[PBEsol] BLaMgN (P4/nmm, tetragonal): C33 = 257.2 GPa, C44 = 58.13 GPa, Hill-averaged Poisson ratio = 0.259
[PBEsol] sodium indate (NaInO2) (R-3m, rhombohedral): C33 = 144.5 GPa, C44 = 43.60 GPa, Hill-averaged Poisson ratio = 0.253, v_L (polycrystal) = 5.584 km/s, v_t (polycrystal) = 3.210 km/s, θ_D from elastic constants = 457.9 K